Simulation summary

nickelphosphide (trinickel phosphide), uniaxially strained by -1.2% along [001] | DFT (LDA) | density of states within about 0.4 eV of the Fermi level 0.660 states/eV per atom
Cu3Mo13 (Amm2), on the lattice of Ti3Mo13 | DFT (r2SCAN) | density of states within about 0.4 eV of the Fermi level 0.801 states/eV per atom
Se1 Te1 Zr1 (P-3m1) | DFT (r2SCAN) | density of states within about 0.4 eV of the Fermi level 0.236 states/eV per atom
In3 S4 (Fd-3m), ε_biax = -2% in the (001) plane | AM05 | density of states within about 0.4 eV of the Fermi level 0.332 states/eV per atom
Ba4 Bi1 O6 (R-3c) | optB86b-vdW | density of states within about 0.4 eV of the Fermi level 0.235 states/eV per atom
Co5 Ni1 Ti6 (Immm) | DFT (r2SCAN) | density of states within about 0.4 eV of the Fermi level 0.716 states/eV per atom | spin polarisation near the Fermi level 30.81 % | largest spin moment on one atom 1.424 μB
Fe5Co5PtNi (Imm2) | GAM | density of states within about 0.4 eV of the Fermi level 0.695 states/eV per atom | spin polarisation near the Fermi level -63.58 % | largest spin moment on one atom 3.078 μB
Ti2Rh2Co2ZnAl (P-4m2), P-4m2 order with 33% unlike pairs | DFT (r2SCAN) | density of states within about 0.4 eV of the Fermi level 0.525 states/eV per atom | energy relative to the P-4m2 order with 100% unlike pairs 66.95 meV/atom